DFT results

According to DFT-HSE06, missing oxygen atom in amorphous In-Ga oxide with an In-to-Ga atomic ratio of 1:2 (180-atom supercell, sample 8) (remark: a learned potential made the glass; not checked against measurements; corrected for the glass's own relaxation; a lower path may be missing) has a long-range Em from the lowest-energy site in the +2 charge state of 2.05 eV.
According to r2SCAN+rVV10//rev-vdW-DF2, the reaction TaCp(CO)3* → Ta(CO)3* + (Cp)* on Al-terminated Al3Ta(110) (remark: the same calculation in rev-vdW-DF2 missed its lab check; the path may rise further; only an estimate, as no saddle converged) has an activation barrier relative to the adsorbed reactant of 1.66 eV.
At the transition-state theory on rev-vdW-DF2//r2SCAN+rVV10 level, the reaction [C5H4N]* + Hf(MeCp)2Me(OMe) → Me* + [C5H4N]Hf(MeCp)2(OMe)* (Hf(MeCp)2Me(OMe) = methoxo(methyl)bis(methylcyclopentadienyl)hafnium) at a full inhibitor layer of pyridine (bound by pyridine → C5H4N* + ½ H2; 4.7 per nm²), less one molecule per cell, on Cu(111) (clean surface) (at a gas pressure of 10 Pa, in a 1.48 nm² simulation cell) (remark: not checked against measurements; from a constrained structure, not a true saddle; the final products' energy is unknown; with estimated vibrations) shows a log10 of the net rate per site in s⁻¹ at 150 °C, for this reaction in the absence of competing ones of -24.9, a log10 of the net rate per site in s⁻¹ at 250 °C, for this reaction in the absence of competing ones of -20.6 and a log10 of the net rate per site in s⁻¹ at 350 °C, for this reaction in the absence of competing ones of -17.6.
According to transition-state theory on r2SCAN+rVV10, the reaction [C6H15O3Si]* + Hf(NEtMe)4 → NEtMe* + [C6H15O3Si]Hf(NEtMe)3* (Hf(NEtMe)4 = tetrakis(ethylmethylamido)hafnium) at a full inhibitor layer of trimethoxy(propyl)silane (bound by Si(nPr)(OMe)3 → SiC6H15O3* + ½ H2; 1.9 per nm²) on Ru(0001) (clean surface) (at a gas pressure of 10 Pa, in a 1.57 nm² simulation cell) (remark: not checked against measurements; with estimated vibrations) has a log10 of the net rate per site in s⁻¹ at 150 °C, for this reaction in the absence of competing ones of -27.1, a log10 of the net rate per site in s⁻¹ at 250 °C, for this reaction in the absence of competing ones of -23.3 and a log10 of the net rate per site in s⁻¹ at 350 °C, for this reaction in the absence of competing ones of -20.6.
At the PBEsol + Landauer transport level, the Σ59 (7-13)[11-2] symmetric tilt grain boundary in CsCl-type RhAl (remark: the same calculation in r2SCAN missed its lab check on pure metals' clean boundaries) shows an AR of 3.56 fΩ m², an electron reflection coefficient R (mean) of 61.7 % and an area-normalized Landauer conductance of 0.1730 ×10¹⁵ S/m².
According to DFT-r2SCAN, a-In-Ga-Zn-O (In:Ga:Zn = 1:3:2) containing an H_i defect (168-atom supercell, sample 1) (remark: a learned potential made the glass; not checked against measurements; the RPA puts such levels lower in energy) has a (+1/-1) transition level below the conduction band minimum (most stable site for each charge state, hydride only for charge -1) of -0.80 eV and a thermodynamic (+1/-1) level measured downwards from the conduction band minimum, with the site optimized separately for each charge state of -0.60 eV.
At the r2SCAN+rVV10 level, vacancy-compensated Ga-doped Pca2₁ ZrO2, Ga on 12.5% of cation sites and vacancies on 3.12% of O sites ((111)-oriented film, ε = +2% (biaxial), one Zr28Ga4O62 special quasirandom structure, monodomain, x1 along the long cell axis, x3 along P referenced to fluorite) (remark: not checked against measurements; the polar phase is strongly distorted) shows an effective d33 of a film clamped by its substrate, along the film normal of 1.42 pm/V.
At the DFT-HSE06 level, Li on Zn's site in InGaZnO4 [P2/m] (with its cations ordered, net spin 1 μB at charge 0 and 0 μB at charge -1) (remark: such energies were too low in their lab check) shows a vertical PL energy, conduction band electron captured by the defect at q = 0 of 1.00 eV and a vertical photoionization energy for hole emission from charge state 0 of 2.02 eV.
According to r2SCAN+rVV10, the reaction Si-O + H2 → Si-H + H-O of one molecule with one Si-O bond in a-SiOCN containing 11 at.% H (Si40O40N18C10H14 cell) (at one 1.66 Å bond picked for a low product, with the attacked Si bonded to 2 O, 1 N and 1 C, and the leaving O to 2 Si at an angle of 172° to the bond) (remark: barely checked against measurements; the glass is a bond-switching model; probably about 0.2 eV too low, to judge by coupled cluster on molecules) has a transition state energy ETS (referenced to the free gas and pristine glass) of 2.16 eV and an activation barrier ΔE‡ referenced to the molecule's most stable precursor state at the bond of 2.13 eV.
At the HSE06 on r2SCAN geometries level, β-Ga2O3 (C2/m) with Nb on 8.33% of the Ga sites (3.2×10²¹ cm⁻³) (periodic array of neutral dopants, site beside 6 O, at the undoped r2SCAN lattice, site symmetry m, no spin-orbit coupling) (remark: not checked against measurements) shows a v_doped/v_undoped (conduction band velocity, supercell folding corrected, at the filling level for one electron per dopant) of 0.86, an unfolded conduction-band spectral weight at the Fermi level expected for one electron per dopant of 72 %, a contribution of niobium orbitals to the conduction band at the hypothetical Fermi surface for one electron per dopant of 14 % and a replaced-atom character of the undoped conduction band at the energy corresponding to a filling of one electron per dopant of 4.1 %.
At the r2SCAN+rVV10 level, the reaction [C2H3O2]* + Ta(NMe2)5 → NMe2* + [C2H3O2]Ta(NMe2)4 (Ta(NMe2)5 = pentakis(dimethylamido)tantalum) at a full inhibitor layer of acetic acid (bound by AcOH + OH* → C2H3O2* + H2O; 0.7 per nm²) on SiOCH, modeled as methylated amorphous SiO2 with 2.8 Si-CH3 and 1.4 OH per nm² (slab cell with a surface area of 1.45 nm²) (remark: one patch of a glass that a learned potential made; the slab may have a lower form) shows a dTS(Ta–O), reacting atoms of 2.47 angstrom, a dTS(N–Si), reacting atoms of 1.89 angstrom, a dTS(Ta–N), reacting atoms of 2.35 angstrom and a dTS(O–Si), reacting atoms of 2.23 angstrom.
At the rev-vdW-DF2 level, the reaction ScBr* → Sc* + Br* on Al/Sc-terminated Al3Sc(111) precovered with 13.8 Al per nm² (lateral cell area: 1.16 nm²) shows a Sc-Br bond length in the transition state (breaking bond) of 5.22 angstrom, a TS imaginary mode frequency with a frozen slab (absolute value) of 8 cm⁻¹, a net adsorbate charge at the transition state from Bader analysis of 0.21 e and a ZPVE correction to the forward barrier height of -0.01 eV.
At the rev-vdW-DF2 level, substitutional Hf at the Ta site 0.8 Å below the Si-terminated TaSi2(10-12) surface (remark: this method missed its lab check on pure metals) shows a substitutional formation energy E_form (Hf supplied by solid hafnium, Ta removed to solid tantalum) of -0.27 eV and an energy change on moving the impurity to this site from an equivalent site 4.2 Å below the surface of -0.23 eV.
At the transition-state theory on PBE0-D3(BJ) level, the gas-phase reaction AsH2(NHMe) → AsH3 + HN=CH2 (remark: not checked against measurements) shows a log10 of the high-pressure-limit rate constant in s⁻¹ at 200 °C of -15.9, a log10 of the high-pressure-limit rate constant in s⁻¹ at 300 °C of -10.8 and a log10 of the high-pressure-limit rate constant in s⁻¹ at 400 °C of -7.2.
According to rev-vdW-DF2 on r2SCAN+rVV10 geometries, one tungsten atom on free-standing monolayer 1H-WSe2 with oxygen in place of one selenium of the upper face (remark: the same calculation in r2SCAN+rVV10 missed its lab check; a lower state that displaces an atom of the sheet isn't counted) has an E_sheet + E_free atom − E_sheet+atom at the most stable site of 3.85 eV and an energy relative to an adatom on the pristine sheet at its deepest site of -2.53 eV.
At the LDA on r2SCAN+rVV10 geometries level, an unsupported 8-cation-layer (011) slab cleaved from ferroelectric o-HfO2 (Pca21) (polar c axis, +1.5% in-plane biaxial strain, 1 OH⁻ on the P+ face and 1 H⁺ on the P− face per 38 Å²) (remark: not checked against measurements; sensitive to the arrangement of H) shows an E_vac(P+ face) − E_vac(P− face) of 1.35 eV.
At the DFT-r2SCAN level, an In atom (bonded to 6 O; 3.34 Å from the defect) at an O vacancy (charge 0; the missing O was bonded to 3 In and 1 Zn; nearest metals In at 1.7 Å, Zn at 1.8 Å, In at 2.2 Å, In at 3.0 Å and In at 3.3 Å) in amorphous oxide of In and Zn in the atomic ratio 2:1 (remark: such values missed their lab check, which had only other elements; a learned potential made the glass; it may ionize in a larger cell) shows a ¹¹⁵In nuclear quadrupole coupling constant (C_Q) of 84 MHz and an EFG asymmetry parameter η of 0.40.
At the dielectric-dependent range-separated hybrid r2SCAN level, niobium occupying one molybdenum site in a single layer of 2H-MoS2 in vacuum with both in-plane lattice constants reduced by 2% (remark: such values missed their lab check) shows a (-/0) defect level above the top of the valence band of 0.91 eV, a (-/0) defect level below the bottom of the conduction band of 2.11 eV and a (0/-1) charge transition level relative to the vacuum level of -5.67 eV.
According to B2GP-PLYP-D3(BJ)//ωB97X-D3(BJ), the gas-phase dissociation SiPh(OMe)3 → SiPh(OMe)2 + OCH3 (remark: not checked against measurements) has a D_0 of 5.25 eV.
At the r2SCAN+rVV10 level, the monoclinic polymorph of Hf0.5Zr0.5O2 (space group P21/c) (Hf16Zr16O64 SQS supercell, one configuration, matched to the polar phase's (111) plane at +3% biaxial strain, own lowest-energy orientation) (remark: not checked against measurements) shows a relative energy (polar Pca2_1 film = 0) of -50.7 meV per formula unit.
According to r2SCAN+rVV10, an unsupported 8-cation-layer (101) slab cleaved from ferroelectric o-ZrO2 (Pca21) (bulk P along [001], 2 surface oxygen per face per 37 Å² cell replaced, each by 2 fluorine atoms) (remark: not checked against measurements; it may have no barrier to the lower form; only metastable) has an average bond distance in metal layer 1 counting from the positively polarised surface of 2.086 angstrom, an average bond distance in metal layer 2 counting from the positively polarised surface of 2.148 angstrom, an average bond distance in metal layer 3 counting from the positively polarised surface of 2.139 angstrom, an average bond distance in metal layer 4 counting from the positively polarised surface of 2.131 angstrom, an average bond distance in metal layer 5 counting from the positively polarised surface of 2.140 angstrom and an average bond distance in metal layer 6 counting from the positively polarised surface of 2.122 angstrom.
According to LAK on r2SCAN geometries, a Zn atom (bonded to 4 O; 3.75 Å from the defect) at interstitial H (charge -1; as a hydroxyl; nearest metals Zn at 2.4 Å, Zn at 2.7 Å, In at 2.7 Å, In at 2.7 Å and In at 2.8 Å) in non-crystalline In–Ga–Zn oxide with [In]:[Ga]:[Zn] = 1:3:6 (remark: such values missed their lab check; a learned potential made the glass; metals trap two of the electrons, and in HSE06 such forms are almost never as stable as charge +1; includes a lasting rearrangement of the glass) has an electric quadrupole interaction constant C_Q(⁶⁷Zn) of -24.9 MHz.
At the DFT-HSE06 level, a Ge atom occupying a Si lattice site in sinoite (Si2N2O) (lowest-energy configuration for each charge state) (remark: not checked against measurements) shows a change in defect formation energy at -1.5% volumetric strain under hydrostatic deformation, charge state 0 of 55 meV, a change in defect formation energy at +1.5% volumetric strain under hydrostatic deformation, charge state 0 of -62 meV, an E_form(ε_biax = -2%) − E_form(ε_biax = 0), (001) plane, q = 0 of 101 meV, an E_form(ε_biax = +2%) − E_form(ε_biax = 0), (001) plane, q = 0 of -163 meV, a ΔEf (q = 0) at -1% strain under uniaxial stress along [100] of 26 meV and a ΔEf (q = 0) at +1% strain under uniaxial stress along [100] of -30 meV.
According to CCSD(T)//ωB97X-D3(BJ), the unimolecular decomposition of HCOOH(g) to O2CH(g) and H(g) (parent molecule: formic acid) (remark: not checked against measurements) has a D_0 of 4.83 eV.
At the RPBE level, interstitial C at the (112)[1-10] symmetric tilt grain boundary in θ-CuAl2 (one solute atom per 0.83 nm²) (remark: not checked against measurements; the fracture surfaces are metastable) shows a Rice-Wang ΔW_sep per solute, no solute migration to a better surface site after cleavage (< 0 embrittling) of 0.02 eV.
According to a mean-field microkinetic model on rev-vdW-DF2 (worse than guessing on published processes), the IrCp(CO)2/O2/H2 thermal ALD process for Ir on Ir(211) (doses: 10 Pa for 2 s then 100 Pa for 10 s then 100 Pa for 10 s, with 5 s purges) (remark: this model missed its lab check; every site acts as a step edge in the model; the precursor already loosens a ligand as it lands; the model has no sink for the precursor's carbon, so any that stays limits growth; by-products leave only because the model's crowding weakens their binding; self-limited growth; the outcome rests on a by-product's vapour pressure, which is very unsure) has a net areal density of Ir atoms added per cycle at 400 °C of 1.5 atoms/nm².
At the HSE06 on r2SCAN geometries level, an O atom (bonded to 3 In and 1 Ga; 2.65 Å from the defect) at an O vacancy (charge 0; the missing O was bonded to 3 In; nearest metals In at 1.3 Å, In at 1.9 Å, In at 2.5 Å, In at 3.6 Å and In at 3.6 Å) in non-crystalline In–Ga–Zn oxide with [In]:[Ga]:[Zn] = 10:1:1 (remark: such values missed their lab check; a learned potential made the glass; includes a lasting rearrangement of the glass) shows a C_Q(¹⁷O) of 2.69 MHz.
According to ωB97M-V//ωB97X-D3(BJ), the gas-phase dissociative ionization e⁻ + pyrimidine → C4H3N2⁺ (SMILES [c]1cncnc1) + H + 2 e⁻ has a thermochemical threshold at 0 K of 13.80 eV.
According to DFT-r2SCAN, a Ga atom (bonded to 5 O; 2.38 Å from the defect) at interstitial H (charge -1; as a hydroxyl; nearest metals Ga at 2.4 Å, Ga at 2.4 Å, Ga at 2.4 Å, Ga at 2.5 Å and Ga at 2.8 Å) in non-crystalline In–Ga–Zn oxide with [In]:[Ga]:[Zn] = 1:4:1 (remark: not checked against measurements; a learned potential made the glass; it may ionize in a larger cell; metals trap two of the electrons, and in HSE06 such forms are almost never as stable as charge +1; without the cell's charged background, about 0.2 eV higher per unit of positive charge; with the core hole its sign may differ) has a Ga 1s binding energy shift in the initial-state approximation, relative to the Ga mean in the pristine film of 0.00 eV and a defect-induced initial-state shift in the Ga 1s binding energy of the same atom of -0.08 eV.
According to rev-vdW-DF2//r2SCAN+rVV10, the reaction [C4H9S]* + Ru(EtCp)(dmpd) → dmpd* + [C4H9S]Ru(EtCp) (Ru(EtCp)(dmpd) = (2,4-dimethylpentadienyl)(ethylcyclopentadienyl)ruthenium) at a full inhibitor layer of butanethiol (bound by BuSH → C4H9S* + ½ H2; 5.6 per nm²), less one molecule per cell, on clean TiN(100) surface (slab cell with a surface area of 1.78 nm²) (remark: not checked against measurements; from a constrained structure, not a true saddle; its electronic state is in doubt; the reference layer relaxed to a lower form) has an energy barrier with respect to the adsorbed state of 6.08 eV.
According to r2SCAN-D4//ωB97X-D3(BJ), the gas-phase dissociative ionization e⁻ + SbFBr → SbF⁺ + Br + 2 e⁻ (remark: not checked against measurements) has a thermochemical threshold at 0 K of 11.63 eV.
According to DFT-HSE06, a Ge vacancy in zinc-blende Si0.5Ge0.5 (an ordered alloy, charge -3, spin 1/2, about C2v symmetry, nucleus: Si with 3 Ge at 2.47 to 2.56 Å and 1 Si at 2.73 Å, with the most spin, mean of 2 alike) (remark: a lower, rearranged state exists; the state is in doubt) has a net unpaired spin inside the atomic Voronoi polyhedron of 0.181 electrons, a s contribution to the site's PAW-sphere spin magnetisation of 0.058 electrons, a p contribution to the site's PAW-sphere spin magnetisation of 0.037 electrons and a d-orbital spin population in the atom's PAW sphere of 0.002 electrons.